DFT results

gaseous VEtCl3, name: trichloro(ethyl)vanadium; binary-encounter-Bethe (BEB) theory on Hartree-Fock orbitals with an ωB97M-V threshold (remark: not checked against measurements; Hartree-Fock's electronic state may differ from DFT's); k_ion (Maxwellian electrons, kBT = 2 eV): 3.8e-16 m³/s; k_ion (Maxwellian electrons, kBT = 3 eV): 3.2e-15 m³/s; k_ion (Maxwellian electrons, kBT = 5 eV): 2.2e-14 m³/s; k_ion (Maxwellian electrons, kBT = 10 eV): 1.2e-13 m³/s
gaseous ZrCpBr2, name: dibromo(cyclopentadienyl)zirconium; binary-encounter-Bethe (BEB) theory on Hartree-Fock orbitals with an ωB97M-V threshold (remark: not checked against measurements; Hartree-Fock's electronic state may differ from DFT's); k_ion (Maxwellian electrons, kBT = 2 eV): 1.1e-15 m³/s; k_ion (Maxwellian electrons, kBT = 3 eV): 6.9e-15 m³/s; k_ion (Maxwellian electrons, kBT = 5 eV): 3.8e-14 m³/s; k_ion (Maxwellian electrons, kBT = 10 eV): 1.8e-13 m³/s
gaseous NiCp, name: (cyclopentadienyl)nickel; binary-encounter-Bethe (BEB) theory on Hartree-Fock orbitals with an ωB97M-V threshold (remark: not checked against measurements; Hartree-Fock's electronic state may differ from DFT's); k_ion (Maxwellian electrons, kBT = 2 eV): 1e-15 m³/s; k_ion (Maxwellian electrons, kBT = 3 eV): 5.2e-15 m³/s; k_ion (Maxwellian electrons, kBT = 5 eV): 2.5e-14 m³/s; k_ion (Maxwellian electrons, kBT = 10 eV): 1.1e-13 m³/s
gaseous Ir(allyl)2, name: bis(allyl)iridium; binary-encounter-Bethe (BEB) theory on Hartree-Fock orbitals with an ωB97M-V threshold (remark: not checked against measurements; its ionization threshold is unsure; Hartree-Fock's electronic state may differ from DFT's); k_ion (Maxwellian electrons, kBT = 2 eV): 9.1e-16 m³/s; k_ion (Maxwellian electrons, kBT = 3 eV): 5.9e-15 m³/s; k_ion (Maxwellian electrons, kBT = 5 eV): 3.3e-14 m³/s; k_ion (Maxwellian electrons, kBT = 10 eV): 1.5e-13 m³/s
gaseous Ga(OH)2, name: dihydroxogallium; binary-encounter-Bethe (BEB) theory on Hartree-Fock orbitals with an ωB97M-V threshold (remark: not checked against measurements); k_ion (Maxwellian electrons, kBT = 2 eV): 1.5e-16 m³/s; k_ion (Maxwellian electrons, kBT = 3 eV): 1.1e-15 m³/s; k_ion (Maxwellian electrons, kBT = 5 eV): 7.2e-15 m³/s; k_ion (Maxwellian electrons, kBT = 10 eV): 3.9e-14 m³/s
gaseous MeNHNH2, name: methylhydrazine; binary-encounter-Bethe (BEB) theory on Hartree-Fock orbitals with an ωB97M-V threshold (remark: not checked against measurements); k_ion (Maxwellian electrons, kBT = 2 eV): 2e-16 m³/s; k_ion (Maxwellian electrons, kBT = 3 eV): 1.5e-15 m³/s; k_ion (Maxwellian electrons, kBT = 5 eV): 9.4e-15 m³/s; k_ion (Maxwellian electrons, kBT = 10 eV): 5e-14 m³/s
gaseous Pt(CO)3, name: tricarbonylplatinum; binary-encounter-Bethe (BEB) theory on Hartree-Fock orbitals with an ωB97M-V threshold (remark: not checked against measurements; Hartree-Fock's electronic state may differ from DFT's); k_ion (Maxwellian electrons, kBT = 2 eV): 3.5e-16 m³/s; k_ion (Maxwellian electrons, kBT = 3 eV): 2.6e-15 m³/s; k_ion (Maxwellian electrons, kBT = 5 eV): 1.6e-14 m³/s; k_ion (Maxwellian electrons, kBT = 10 eV): 8.2e-14 m³/s
gaseous Si(vinyl)F, name: fluoro(vinyl)silicon; binary-encounter-Bethe (BEB) theory on Hartree-Fock orbitals with an ωB97M-V threshold (remark: not checked against measurements); k_ion (Maxwellian electrons, kBT = 2 eV): 3.5e-16 m³/s; k_ion (Maxwellian electrons, kBT = 3 eV): 2.4e-15 m³/s; k_ion (Maxwellian electrons, kBT = 5 eV): 1.3e-14 m³/s; k_ion (Maxwellian electrons, kBT = 10 eV): 6.3e-14 m³/s
gaseous (CF3)2C=CH2, name: hexafluoroisobutene; binary-encounter-Bethe (BEB) theory on Hartree-Fock orbitals with an ωB97M-V threshold (remark: not checked against measurements); k_ion (Maxwellian electrons, kBT = 2 eV): 4.2e-17 m³/s; k_ion (Maxwellian electrons, kBT = 3 eV): 5.1e-16 m³/s; k_ion (Maxwellian electrons, kBT = 5 eV): 5.3e-15 m³/s; k_ion (Maxwellian electrons, kBT = 10 eV): 4.3e-14 m³/s
gaseous TaCl3(NEtMe), name: trichloro(ethylmethylamido)tantalum; binary-encounter-Bethe (BEB) theory on Hartree-Fock orbitals with an ωB97M-V threshold (remark: not checked against measurements; Hartree-Fock's electronic state may differ from DFT's); k_ion (Maxwellian electrons, kBT = 2 eV): 6.4e-16 m³/s; k_ion (Maxwellian electrons, kBT = 3 eV): 4.5e-15 m³/s; k_ion (Maxwellian electrons, kBT = 5 eV): 2.9e-14 m³/s; k_ion (Maxwellian electrons, kBT = 10 eV): 1.5e-13 m³/s
gaseous RuOI, name: iodooxoruthenium; binary-encounter-Bethe (BEB) theory on Hartree-Fock orbitals with an ωB97M-V threshold (remark: not checked against measurements; its ionization threshold is unsure; Hartree-Fock's electronic state may differ from DFT's; a ground state's spin is unsure); k_ion (Maxwellian electrons, kBT = 2 eV): 5.5e-16 m³/s; k_ion (Maxwellian electrons, kBT = 3 eV): 3.8e-15 m³/s; k_ion (Maxwellian electrons, kBT = 5 eV): 2.1e-14 m³/s; k_ion (Maxwellian electrons, kBT = 10 eV): 9.1e-14 m³/s
gaseous SBr, name: sulfur monobromide; binary-encounter-Bethe (BEB) theory on Hartree-Fock orbitals with an ωB97M-V threshold (remark: not checked against measurements); k_ion (Maxwellian electrons, kBT = 2 eV): 2.5e-16 m³/s; k_ion (Maxwellian electrons, kBT = 3 eV): 2e-15 m³/s; k_ion (Maxwellian electrons, kBT = 5 eV): 1.2e-14 m³/s; k_ion (Maxwellian electrons, kBT = 10 eV): 5.8e-14 m³/s
gaseous SO, name: sulfur monoxide; binary-encounter-Bethe (BEB) theory on Hartree-Fock orbitals with an ωB97M-V threshold (remark: not checked against measurements); k_ion (Maxwellian electrons, kBT = 2 eV): 9.4e-17 m³/s; k_ion (Maxwellian electrons, kBT = 3 eV): 7.9e-16 m³/s; k_ion (Maxwellian electrons, kBT = 5 eV): 5.3e-15 m³/s; k_ion (Maxwellian electrons, kBT = 10 eV): 2.8e-14 m³/s
gaseous PBr3, name: phosphorus tribromide; binary-encounter-Bethe (BEB) theory on Hartree-Fock orbitals with an ωB97M-V threshold (remark: not checked against measurements); k_ion (Maxwellian electrons, kBT = 2 eV): 4.1e-16 m³/s; k_ion (Maxwellian electrons, kBT = 3 eV): 3.5e-15 m³/s; k_ion (Maxwellian electrons, kBT = 5 eV): 2.3e-14 m³/s; k_ion (Maxwellian electrons, kBT = 10 eV): 1.1e-13 m³/s
gaseous ZrF4(C2H4), name: (ethylene)tetrafluorozirconium; binary-encounter-Bethe (BEB) theory on Hartree-Fock orbitals with an ωB97M-V threshold (remark: not checked against measurements; Hartree-Fock's electronic state may differ from DFT's); k_ion (Maxwellian electrons, kBT = 2 eV): 5.6e-17 m³/s; k_ion (Maxwellian electrons, kBT = 3 eV): 6.8e-16 m³/s; k_ion (Maxwellian electrons, kBT = 5 eV): 6.7e-15 m³/s; k_ion (Maxwellian electrons, kBT = 10 eV): 5e-14 m³/s
gaseous SiHMe2, name: hydridodimethylsilicon; binary-encounter-Bethe (BEB) theory on Hartree-Fock orbitals with an ωB97M-V threshold (remark: not checked against measurements); k_ion (Maxwellian electrons, kBT = 2 eV): 5.4e-16 m³/s; k_ion (Maxwellian electrons, kBT = 3 eV): 3.1e-15 m³/s; k_ion (Maxwellian electrons, kBT = 5 eV): 1.6e-14 m³/s; k_ion (Maxwellian electrons, kBT = 10 eV): 7.5e-14 m³/s
gaseous InF3(OMe2), name: (dimethyl ether)trifluoroindium; binary-encounter-Bethe (BEB) theory on Hartree-Fock orbitals with an ωB97M-V threshold (remark: not checked against measurements); k_ion (Maxwellian electrons, kBT = 2 eV): 4.6e-17 m³/s; k_ion (Maxwellian electrons, kBT = 3 eV): 6.6e-16 m³/s; k_ion (Maxwellian electrons, kBT = 5 eV): 7e-15 m³/s; k_ion (Maxwellian electrons, kBT = 10 eV): 5.4e-14 m³/s
gaseous ZrOCl, name: chlorooxozirconium; binary-encounter-Bethe (BEB) theory on Hartree-Fock orbitals with an ωB97M-V threshold (remark: not checked against measurements; Hartree-Fock's electronic state may differ from DFT's); k_ion (Maxwellian electrons, kBT = 2 eV): 6.3e-16 m³/s; k_ion (Maxwellian electrons, kBT = 3 eV): 3.4e-15 m³/s; k_ion (Maxwellian electrons, kBT = 5 eV): 1.7e-14 m³/s; k_ion (Maxwellian electrons, kBT = 10 eV): 7.3e-14 m³/s
gaseous NbF3Cl2, name: dichlorotrifluoroniobium; binary-encounter-Bethe (BEB) theory on Hartree-Fock orbitals with an ωB97M-V threshold (remark: not checked against measurements; Hartree-Fock's electronic state may differ from DFT's); k_ion (Maxwellian electrons, kBT = 2 eV): 7.2e-17 m³/s; k_ion (Maxwellian electrons, kBT = 3 eV): 9.3e-16 m³/s; k_ion (Maxwellian electrons, kBT = 5 eV): 8.7e-15 m³/s; k_ion (Maxwellian electrons, kBT = 10 eV): 5.9e-14 m³/s
gaseous OsO2, name: osmium dioxide; binary-encounter-Bethe (BEB) theory on Hartree-Fock orbitals with an ωB97M-V threshold (remark: not checked against measurements; Hartree-Fock's electronic state may differ from DFT's); k_ion (Maxwellian electrons, kBT = 2 eV): 8.8e-17 m³/s; k_ion (Maxwellian electrons, kBT = 3 eV): 8.8e-16 m³/s; k_ion (Maxwellian electrons, kBT = 5 eV): 6.8e-15 m³/s; k_ion (Maxwellian electrons, kBT = 10 eV): 4e-14 m³/s
gaseous SiCl3(OSiH3), name: trichloro(siloxy)silane; binary-encounter-Bethe (BEB) theory on Hartree-Fock orbitals with an ωB97M-V threshold (remark: not checked against measurements); k_ion (Maxwellian electrons, kBT = 2 eV): 1.6e-16 m³/s; k_ion (Maxwellian electrons, kBT = 3 eV): 1.9e-15 m³/s; k_ion (Maxwellian electrons, kBT = 5 eV): 1.6e-14 m³/s; k_ion (Maxwellian electrons, kBT = 10 eV): 1e-13 m³/s
gaseous TiOF, name: fluorooxotitanium; binary-encounter-Bethe (BEB) theory on Hartree-Fock orbitals with an ωB97M-V threshold (remark: not checked against measurements; its ionization threshold is unsure; Hartree-Fock's electronic state may differ from DFT's); k_ion (Maxwellian electrons, kBT = 2 eV): 1.4e-16 m³/s; k_ion (Maxwellian electrons, kBT = 3 eV): 1.1e-15 m³/s; k_ion (Maxwellian electrons, kBT = 5 eV): 7.1e-15 m³/s; k_ion (Maxwellian electrons, kBT = 10 eV): 3.8e-14 m³/s
gaseous BHEt, name: ethylhydridoboron; binary-encounter-Bethe (BEB) theory on Hartree-Fock orbitals with an ωB97M-V threshold (remark: not checked against measurements); k_ion (Maxwellian electrons, kBT = 2 eV): 3.7e-16 m³/s; k_ion (Maxwellian electrons, kBT = 3 eV): 2.2e-15 m³/s; k_ion (Maxwellian electrons, kBT = 5 eV): 1.2e-14 m³/s; k_ion (Maxwellian electrons, kBT = 10 eV): 5.8e-14 m³/s
gaseous InH2(OH2), name: aquadihydridoindium; binary-encounter-Bethe (BEB) theory on Hartree-Fock orbitals with an ωB97M-V threshold (remark: not checked against measurements); k_ion (Maxwellian electrons, kBT = 2 eV): 8.4e-16 m³/s; k_ion (Maxwellian electrons, kBT = 3 eV): 4e-15 m³/s; k_ion (Maxwellian electrons, kBT = 5 eV): 1.7e-14 m³/s; k_ion (Maxwellian electrons, kBT = 10 eV): 6.6e-14 m³/s
gaseous GeMe2(tBu), name: (tert-butyl)dimethylgermanium; binary-encounter-Bethe (BEB) theory on Hartree-Fock orbitals with an ωB97M-V threshold (remark: not checked against measurements); k_ion (Maxwellian electrons, kBT = 2 eV): 8.8e-16 m³/s; k_ion (Maxwellian electrons, kBT = 3 eV): 5.2e-15 m³/s; k_ion (Maxwellian electrons, kBT = 5 eV): 2.9e-14 m³/s; k_ion (Maxwellian electrons, kBT = 10 eV): 1.4e-13 m³/s
gaseous AsF2Cl, name: chlorodifluoroarsine; binary-encounter-Bethe (BEB) theory on Hartree-Fock orbitals with an ωB97M-V threshold (remark: not checked against measurements); k_ion (Maxwellian electrons, kBT = 2 eV): 6.6e-17 m³/s; k_ion (Maxwellian electrons, kBT = 3 eV): 7.6e-16 m³/s; k_ion (Maxwellian electrons, kBT = 5 eV): 6.4e-15 m³/s; k_ion (Maxwellian electrons, kBT = 10 eV): 4.1e-14 m³/s
gaseous TeCl(NHMe), name: chloro(methylamido)tellurium; binary-encounter-Bethe (BEB) theory on Hartree-Fock orbitals with an ωB97M-V threshold (remark: not checked against measurements); k_ion (Maxwellian electrons, kBT = 2 eV): 6.2e-16 m³/s; k_ion (Maxwellian electrons, kBT = 3 eV): 4e-15 m³/s; k_ion (Maxwellian electrons, kBT = 5 eV): 2.2e-14 m³/s; k_ion (Maxwellian electrons, kBT = 10 eV): 1e-13 m³/s
gaseous Ge(vinyl), name: vinylgermanium; binary-encounter-Bethe (BEB) theory on Hartree-Fock orbitals with an ωB97M-V threshold (remark: not checked against measurements); k_ion (Maxwellian electrons, kBT = 2 eV): 1.1e-15 m³/s; k_ion (Maxwellian electrons, kBT = 3 eV): 5.2e-15 m³/s; k_ion (Maxwellian electrons, kBT = 5 eV): 2.2e-14 m³/s; k_ion (Maxwellian electrons, kBT = 10 eV): 8.5e-14 m³/s
gaseous AlCl(OEt), name: chloro(ethoxo)aluminium; binary-encounter-Bethe (BEB) theory on Hartree-Fock orbitals with an ωB97M-V threshold (remark: not checked against measurements); k_ion (Maxwellian electrons, kBT = 2 eV): 3.7e-16 m³/s; k_ion (Maxwellian electrons, kBT = 3 eV): 2.7e-15 m³/s; k_ion (Maxwellian electrons, kBT = 5 eV): 1.7e-14 m³/s; k_ion (Maxwellian electrons, kBT = 10 eV): 8.7e-14 m³/s
gaseous Si(NH2)2, name: diamidosilicon; binary-encounter-Bethe (BEB) theory on Hartree-Fock orbitals with an ωB97M-V threshold (remark: not checked against measurements); k_ion (Maxwellian electrons, kBT = 2 eV): 4.4e-16 m³/s; k_ion (Maxwellian electrons, kBT = 3 eV): 2.8e-15 m³/s; k_ion (Maxwellian electrons, kBT = 5 eV): 1.5e-14 m³/s; k_ion (Maxwellian electrons, kBT = 10 eV): 6.7e-14 m³/s
gaseous RhClBr2, name: dibromochlororhodium; binary-encounter-Bethe (BEB) theory on Hartree-Fock orbitals with an ωB97M-V threshold (remark: not checked against measurements; Hartree-Fock's electronic state may differ from DFT's; a ground state's spin is unsure); k_ion (Maxwellian electrons, kBT = 2 eV): 3.7e-16 m³/s; k_ion (Maxwellian electrons, kBT = 3 eV): 3.2e-15 m³/s; k_ion (Maxwellian electrons, kBT = 5 eV): 2.2e-14 m³/s; k_ion (Maxwellian electrons, kBT = 10 eV): 1.1e-13 m³/s
gaseous SeMe(SiH3), name: methyl(silyl)selenium; binary-encounter-Bethe (BEB) theory on Hartree-Fock orbitals with an ωB97M-V threshold (remark: not checked against measurements); k_ion (Maxwellian electrons, kBT = 2 eV): 5.2e-16 m³/s; k_ion (Maxwellian electrons, kBT = 3 eV): 3.5e-15 m³/s; k_ion (Maxwellian electrons, kBT = 5 eV): 2e-14 m³/s; k_ion (Maxwellian electrons, kBT = 10 eV): 9.3e-14 m³/s